Simulation summary

NiSi2(110) contact on InGa3N4(010) [wurtzite (11-20)] by r²SCAN+rVV10 with HSE06 band edges (remark: this method failed a lab check: a barrier's change between two metals on one substrate) -> electron barrier height -0.09 eV, hole barrier height 2.27 eV
Pm-3m NbO(100) on Fd-3m Si(100) by r²SCAN+rVV10 with HSE06 band edges (remark: this method failed a lab check: a barrier's change between two metals on one substrate) -> electron barrier height 0.61 eV, hole barrier height 0.51 eV
monolayer HfS2 on a Fe(110) electrode by r²SCAN+rVV10 with HSE06 band edges (remark: this method failed a lab check: a barrier's change between two contacts, against spectra) -> electron barrier height 0.341 eV, hole barrier height 1.712 eV
VIr3 on a 6H-SiC(0001) substrate by r²SCAN with HSE06 band edges (remark: this method failed its lab check) -> electron barrier height 1.70 eV, hole barrier height 1.21 eV
K(110)/PbWO4(101) by r²SCAN+rVV10 with HSE06 band edges -> electron barrier height 0.80 eV
Mg2Y on a 3C-SiC(100) substrate by r²SCAN with HSE06 band edges (remark: this method failed its lab check) -> electron barrier height 0.18 eV, hole barrier height 2.05 eV
Co2FeAl(100) contact on AgCuS(010) by r²SCAN+rVV10 with HSE06 band edges (remark: this method failed a lab check: a barrier's change between two metals on one substrate) -> electron barrier height 0.38 eV, hole barrier height 0.75 eV
Os on an AlN(0001) substrate by r²SCAN with HSE06 band edges (remark: this method failed its lab check) -> electron barrier height 3.48 eV, hole barrier height 2.13 eV
Zr2Ni on a β-Ga2O3(001) substrate by r²SCAN with HSE06 band edges (remark: this method failed its lab check) -> electron barrier height -0.12 eV, hole barrier height 4.30 eV
Ir(100) contact on SnO(001) by r²SCAN+rVV10 with HSE06 band edges (remark: this method failed a lab check: a barrier's change between two metals on one substrate) -> electron barrier height 0.23 eV, hole barrier height 0.01 eV
Ti3Pt on a Ge(110) substrate by r²SCAN with HSE06 band edges (remark: this method failed its lab check) -> electron barrier height 0.60 eV, hole barrier height 0.06 eV
Al(111) contact on CdO(100) by r²SCAN+rVV10 with HSE06 band edges (remark: this method failed a lab check: a barrier's change between two metals on one substrate) -> electron barrier height -1.53 eV, hole barrier height 2.41 eV
CuAu3(100) contact on BaZnF4(010) by r²SCAN+rVV10 with HSE06 band edges (remark: this method failed a lab check: a barrier's change between two metals on one substrate) -> electron barrier height 2.06 eV, hole barrier height 5.10 eV
CuPd(110) on Y2SiO5(001) (X2 oxyorthosilicate structure) by r²SCAN+rVV10 with HSE06 band edges -> electron barrier height 3.82 eV
HfSn on a β-Ga2O3(100) substrate by r²SCAN with HSE06 band edges (remark: this method failed its lab check) -> electron barrier height 0.00 eV, hole barrier height 4.19 eV
Ti3AlN(111) contact on HfSe2(0001) by r²SCAN+rVV10 with HSE06 band edges (remark: this method failed a lab check: a barrier's change between two metals on one substrate) -> electron barrier height 0.17 eV, hole barrier height 0.83 eV
P-6m2 WN(0001) on Pnma BaBr2(001) by r²SCAN+rVV10 with HSE06 band edges (remark: this method failed a lab check: a barrier's change between two metals on one substrate) -> electron barrier height 1.53 eV, hole barrier height 3.66 eV
MgEr on GaP(001) by r²SCAN with HSE06 band edges (remark: this method failed its lab check; 4f levels left out) -> electron barrier height 0.74 eV, hole barrier height 1.50 eV
Y2BiO2(101) contact on MgAl2C2(0001) by r²SCAN+rVV10 with HSE06 band edges (remark: this method failed a lab check: a barrier's change between two metals on one substrate) -> electron barrier height 1.42 eV, hole barrier height 1.11 eV
Pd2B on a β-Ga2O3(100) substrate by r²SCAN with HSE06 band edges (remark: this method failed its lab check) -> electron barrier height 0.78 eV, hole barrier height 3.40 eV
AgMg(110) on BN(0001) (layered boron nitride structure) by r²SCAN+rVV10 with HSE06 band edges -> electron barrier height 2.82 eV
amorphous Ga2O3 on InAlAs2 by r²SCAN with hybrid band edges (remark: a learned potential made the glass; this method failed its lab check) -> electron barrier height -0.553 eV, hole barrier height 3.878 eV
Sn(100) contact on ε-GaSe(0001) by r²SCAN+rVV10 with HSE06 band edges (remark: this method failed a lab check: a barrier's change between two metals on one substrate) -> electron barrier height 0.56 eV, hole barrier height 1.22 eV
Zr3Au on N-terminated diamond(001) by r²SCAN with HSE06 band edges (remark: this method failed its lab check) -> electron barrier height 3.77 eV, hole barrier height 1.52 eV
monolayer GaSe on a Cu(110) electrode by r²SCAN+rVV10 with HSE06 band edges (remark: this method failed a lab check: a barrier's change between two contacts, against spectra) -> electron barrier height 0.663 eV, hole barrier height 2.325 eV
TiSi2(021) (Cmcm) contact on GaP(110) by r²SCAN+rVV10 with HSE06 band edges (remark: this method failed a lab check: a barrier's change between two metals on one substrate) -> electron barrier height 1.08 eV, hole barrier height 1.13 eV
Co2MnGe(100) contact on LaSF(001) by r²SCAN+rVV10 with HSE06 band edges (remark: this method failed a lab check: a barrier's change between two metals on one substrate) -> electron barrier height -0.08 eV, hole barrier height 2.43 eV
TaIr on a 3C-SiC(110) substrate by r²SCAN with HSE06 band edges (remark: this method failed its lab check) -> electron barrier height 0.76 eV, hole barrier height 1.47 eV
GaN/a-Y0.8Sc0.2O1.09N0.27 interface by r²SCAN with hybrid band edges (remark: a learned potential made the glass; this method failed a lab check: barrier for electrons) -> electron barrier height 1.543 eV
Nb3Sn on a H-terminated diamond(100) substrate by r²SCAN with HSE06 band edges (remark: this method failed its lab check) -> electron barrier height 4.89 eV, hole barrier height 0.40 eV
Y2In on an AlN(0001) substrate by r²SCAN with HSE06 band edges (remark: this method failed its lab check) -> electron barrier height 3.10 eV, hole barrier height 2.50 eV
Sn in place of Ge or Si at the interface of NiSi0.5Ge0.5(10-1) on Si0.5Ge0.5(111), 1.88×10¹⁴ per cm² by HSE06 hybrid DFT (remark: an idealized interface; the same calculation in r2SCAN failed its lab check) -> n-type SBH 0.44 eV, p-type Schottky barrier height 0.48 eV